Simulation summary

Q: What does SevenNet-0 (machine-learned potential) give for LaPdMnGe2 (space group I-4m2) (+1% biaxial strain in the (110) plane)?
A: The lowest optical phonon at the zone centre (negative if imaginary) is 58.96 cm⁻¹.

Q: What does r²SCAN give for Ba2O (space group P4/nmm) (remark: without LO-TO splitting)?
A: The top optical phonon is 334 cm⁻¹.

Task: estimate the r²SCAN result for Co9TiTa2 (space group P-3m1) (+3% biaxial strain in the (0001) plane).
Answer: lowest optical phonon at the zone centre (negative if imaginary) 99.19 cm⁻¹

Q: What does Stillinger-Weber (force field) give for ZnHgSe2 (space group P63mc)?
A: The volume is 25.3 Å³ per atom.

Task: estimate the HSE result for ZnFeTi4 (space group P4/mmm).
Answer: density of states within about 0.4 eV of the Fermi level 0.492 states/eV per atom

Q: What does r²SCAN give for Ir5Mo (space group Cmmm) (at 16 GPa)?
A: The density of states within about 0.2 eV of the Fermi level is 0.652 states/eV per atom.

Q: What does HSEsol give for Pt5SiAs (space group P4/mmm)?
A: The lowest optical phonon at the zone centre (negative if imaginary) is -46.65 cm⁻¹.

Q: What does PET-OMat-S (machine-learned potential) give for Al2B4N3P3 (space group C222) (-1.5% uniaxial strain along [100])?
A: The volume is 10.3 Å³ per atom.

Q: What does GGA-PBEsol give for yttrium sesquisulfide (Y2S3) (space group C2/m)?
A: The lowest optical phonon at the zone centre (negative if imaginary) is 87.65 cm⁻¹.

Q: What does GGA-PBEsol give for Zn4SnGe3N8 (space group P1)?
A: The longitudinal speed of sound in a polycrystal is 6.789 km/s, the transverse speed of sound in a polycrystal is 3.757 km/s and the elastic Debye temperature is 547.2 K.

Q: What does HSE give for MgLaCuP2 (space group P3m1)?
A: The mean electron mass is 0.50 electron masses.

Task: estimate the SevenNet-l3i5 (machine-learned potential) result for ZrCu2RbKTe4 (space group P2).
Answer: energy of formation -0.76 eV per atom